Computed values

the reaction Nb(CH3)3Cl* → Nb(CH3)3* + Cl* on Si-terminated NbSi2(10-12) was studied in rev-vdW-DF2 (remark: the barrier may be far too high, as the path may not begin at the reactant's lowest pose), where its length of the breaking Nb-Cl bond in the transition state equals 2.93 Å, its transition-state imaginary-mode wavenumber with immobile slab atoms, sign dropped equals 107 cm⁻¹, its net QTAIM charge on the adsorbate in the transition state equals -0.85 e and its zero-point vibrational energy correction to the forward reaction barrier equals 0.04 eV.